Computed values

With r²SCAN+rVV10, we obtain for the added Co atom (originally bonded to 3 Co) carrying 2 CH3COO on Co(0001) with an adatom (1.31 nm² cell) a Bader partial charge on the cobalt atom of 0.63 e, a total Bader charge on the ligands of -1.40 e, an outward displacement of the Co atom of 0.12 Å, a length of the shortest bond between Co and a surface atom of 2.25 Å and a number of unbroken bonds between the Co atom and the surface of 4.
Calculations on Mo(NH3)(PF3) adsorbed on Mo/N-terminated β-Mo2N(001) with RPBE//rev-vdW-DF2 (remark: the same calculation in rev-vdW-DF2 missed its lab check; some starts fell apart, so it may be short-lived) yield an E_f [Mo(s)/HF(g)/PH3(g)/NH3(g)/H2(g) references] of -0.59 eV.